First-principles data

[HSE06] double perovskite InBa2SbO6: calculated band-gap energy = 2.62 eV
[r2SCAN+U] FeTiSbO6 (P42nm): calculated band-gap energy = 2.16 eV